Calculated properties

| compound | symmetry | case | method | remark | result |
|---|---|---|---|---|---|
| interstitial Ru in amorphous MgAl₂O₄ | - | q = +4, midgap Fermi level, mean over the most stable site in each supercell | r2SCAN | not checked against measurements; a learned potential made the glass | solution energy with respect to elemental bulk Ru 7.04 eV; solution energy relative to a free ruthenium atom 0.77 eV |
| low-density a-InGaZnO₄ (ρ = 5.53 g/cm³) | - | In atom (bonded to 6 O; 3.59 Å from the defect) at interstitial H (charge +1; as a hydroxyl; nearest metals Zn at 2.4 Å, Ga at 2.7 Å, Zn at 2.8 Å, Ga at 2.8 Å and Zn at 2.9 Å) | r2SCAN | not checked against measurements; a learned potential made the glass; without the cell's charged background, about 0.2 eV higher per unit of positive charge; with the core hole its sign may differ | ΔE_B(In 1s, initial state) with respect to the pristine-film In average -0.36 eV; In 1s binding energy shift without final-state effects, relative to the same atom in the absence of the defect -0.04 eV |
| hydroxylated monoclinic HfO2(-111), with 2.3 terminal OH and 2.3 bridging OH per nm² | - | reaction OH* + EtOH → OEt* + H2O (surface group's replacement), 1.31 nm² cell | r2SCAN+rVV10 | - | E_HOMO − E_vac of the slab before the reaction step -7.02 eV; slab ε_LUMO referenced to the vacuum level (before reaction) -2.18 eV; highest occupied level of the slab relative to the vacuum level after the reaction and removal of any gaseous product -6.26 eV; slab LUMO energy relative to vacuum after the reaction step (any gaseous product removed) -1.89 eV |
| Si(100)-(2×1) with one OH and one H coadsorbed on each dimer in a non-alternating arrangement along the row | - | Cl atom (bonded to Ga; one of 3 alike) of intact adsorbed GaCl3, at a coverage of 0.85/nm² | PBEsol ΔSCF on r2SCAN+rVV10 geometries | its lab check passed, but had no case like this; the surface is metastable, as it has a lower form | Cl 2p3/2 binding energy (referenced to the vacuum level of the adsorbate-free surface, calibrated to one measured line) 203.55 eV |
| Al(N(CH₃)₂)F₂ adsorbed on Al/Ru-terminated RuAl(110) | - | - | detailed balance with unit sticking on RPBE//rev-vdW-DF2 | the same calculation in rev-vdW-DF2 missed its lab check on binding energies | log10 of the desorption rate constant in s⁻¹ at 200 °C 7.3; log10 of the desorption rate constant in s⁻¹ at 300 °C 9.1; log10 of the desorption rate constant in s⁻¹ at 400 °C 10.4 |
| atomic N adsorbed on bare InAs(110) | - | coverage 0.64 per nm² | RPBE-D3//r2SCAN+rVV10 | the same calculation in r2SCAN+rVV10 missed its lab check; a bond of the surface opens | E_ads (negative for stable adsorption) -2.86 eV; E_ad referenced to 0.5 N₂ 2.19 eV |
| amorphous In-Zn oxide (In:Zn = 1:1) | - | O atom (of a hydroxyl; neighbours Zn at 1.90 Å (which has 4 O), Zn at 2.03 Å (4 O), In at 2.35 Å (5 O); H at 1.002 Å; 1.0 Å from the defect) at interstitial H (charge +1; as a hydroxyl; nearest metals Zn at 2.5 Å, Zn at 2.5 Å, In at 2.7 Å, In at 3.0 Å and In at 3.0 Å) | r2SCAN | such values missed their lab check; a learned potential made the glass | electric quadrupole coupling constant C_Q of the O-17 nucleus -4.27 MHz; quadrupole asymmetry parameter η 0.08 |
| amorphous-phase MgSiO₃ | - | reaction Si-O + H2 → Si-H + H-O of one molecule with one Si-O bond, for a representative 1.63 Å bond between the Si under attack (bound to 4 O) and the leaving-group O (bound to 1 Si and 2 Mg, at 117° and 125° to the bond) | r2SCAN+rVV10 | barely checked against measurements; a learned potential made the glass; other bonds change too; probably about 0.2 eV too low, to judge by coupled cluster on molecules; the search is unsure in glasses with a metal; the highest of 3 saddles; a higher saddle may lie on the way | TS energy (relative to the isolated molecule and bare glass) 2.47 eV |
| SiH₃N(CH₃)₂ on Si-terminated Mo₃Si(110) with 5.9 I atoms per nm² preadsorbed | - | surface cell area 1.35 nm² | optB88-vdW//rev-vdW-DF2 | the same calculation in rev-vdW-DF2 missed its lab check on clean surfaces | adsorption energy (negative values indicate binding) -0.51 eV |
| BN | F-43m | Mg on B's site next to Si on B's site, charge +1, spin 1/2, about Cs symmetry, nucleus: B with 4 N at 1.54 to 1.56 Å, 1.54 Å from the atom with the most spin | HSE06 | in a test radical the isotropic part was over 25% off the all-electron value | ¹¹B isotropic HFCC -18.9 MHz; dipolar hyperfine coupling T of ¹¹B (A∥ = a_iso + 2T) 1.67 MHz |
| perovskite CaTiO3 with 1 La for Ca and 1 Na for Ca in 8 formula units | - | lowest arrangement found, stress-free, space group Pm, pseudocubic axes a ≤ b ≤ c, single domain at 0 K and fixed strain | PBEsol | the same calculation in r2SCAN+rVV10 missed its lab check; the perovskite cell's tilts and polarity may come from its cation order; the cell is polar, so this may be a frozen ferroelectric's response; r2SCAN+rVV10 overestimates undoped CaTiO3's permittivity | a-axis relative permittivity between −1 and +1 MV/cm 168; induced polarization P_ind (1 MV/cm, E ∥ a) 14.77 μC/cm2; energy storage density at 1 MV/cm along the a axis 5.69 J/cm³ |
| cubic Al₄AsSb₃ | #215 | substitutional Ni on the Al site, ordered alloy | r2SCAN+rVV10 with HSE06 band edges | a further charge may be stable; a charge may not be stable; this method missed its lab check | max. stable charge state q 1 e |